{"formula": "ordered MgSe0.5Te0.5", "sg": "R-3m", "xc": "hybrid DFT (HSE06)", "calculated lowest direct band-gap energy E_dir [eV]": 2.116}
{"formula": "Mo2GaC MAX phase", "sg": "P63/mmc", "xc": "PBEsol+DMFT", "maximum long-time d-shell magnetic moment in the paramagnetic phase [Bohr magnetons]": 0.116, "largest instantaneous d-shell magnetic moment [Bohr magnetons]": 1.754}
{"formula": "HfGe (hafnium germanide)", "sg": "Fm-3m", "case": "Si-on-Ge substitution (SiGe), substitution level 1/16", "xc": "DFT (r2SCAN)", "unit-cell edge length a [angstrom]": 5.413, "average of the 6 shortest interatomic distances from the doping site [angstrom]": 2.689, "relative change in volume per atom [%]": -0.227}
{"formula": "Ga3Al3P2As4", "sg": "Pmm2", "case": "Ge-on-Ga substitution (GeGa) (next to 3 As and 1 P), substitution level 1/6", "xc": "vdW-DF-cx", "remark": "doubtful: it includes the strain energy of another functional's geometry", "substitution energy [eV]": 1.48}
{"formula": "Y-Co-Zn compound Y2CoZn", "sg": "P4/mmm", "xc": "DFT (LDA)", "net magnetic moment μ [Bohr magnetons per atom]": 0.00}
{"formula": "Sc2AlSe (scandium aluminum selenide)", "sg": "R-3m", "xc": "SevenNet-l3i5 (machine-learned potential)", "average volume per atom [Å³/atom]": 21.4}
{"formula": "ZrMoTe4 (zirconium molybdenum telluride)", "sg": "Cm", "case": "two-dimensional crystal, thickness of 2 layers", "xc": "hybrid DFT (HSE06)", "workfunction [eV]": 5.47}
{"formula": "In2Al2BAs4P", "sg": "Cm", "xc": "hybrid DFT (HSE06)", "calculated band-gap energy [eV]": 0.95}